DFT results

Calculations on an O atom (neighbours Ga at 1.83 Å (which has 4 O), In at 2.19 Å (6 O), In at 2.21 Å (6 O)) in low-density a-InGaZnO₄ model with ρ = 5.53 g·cm⁻³ (quenched configuration 3, free of defects, after an energy-lowering rearrangement, broadening width 1 eV, measured ZnO peak used as the energy calibration standard) with r²SCAN with half a core hole (remark: not checked against measurements; a learned potential made the glass) yield a peak cross-section of the O K-edge absorption (1st of 2 peaks) of 1.15 Mb and a peak cross-section of the O K-edge absorption (2nd of 2 peaks) of 0.96 Mb.